{"compound": "amorphous Ga-Zn oxide (Ga:Zn = 2:1)", "system": "Zn atom (bonded to 4 O; 2.83 Å from the defect) at an O vacancy with one H 2.0 Å away (charge -1; as H on metal; the missing O was bonded to 2 Ga and 2 Zn; the metals nearest to the vacant site are Ga at 1.5 Å, Zn at 1.6 Å, Ga at 2.0 Å, Zn at 2.7 Å and Zn at 2.8 Å)", "method": "HSE06 on r2SCAN geometries", "remark": "such values missed their lab check; a learned potential made the glass; metals trap two of the electrons", "⁶⁷Zn NMR quadrupolar coupling parameter C_Q [MHz]": 23.3}
{"compound": "amorphous In-Zn-O with In:Zn = 2:1", "system": "Zn atom (bonded to 5 O; 2.44 Å from the defect) at interstitial H (charge +1; as a hydroxyl; nearest metals Zn at 2.4 Å, Zn at 2.5 Å, Zn at 2.5 Å, In at 2.8 Å and Zn at 2.9 Å)", "method": "HSE06 on r2SCAN geometries", "remark": "such values missed their lab check; a learned potential made the glass", "⁶⁷Zn NMR quadrupolar coupling parameter C_Q [MHz]": 19.2}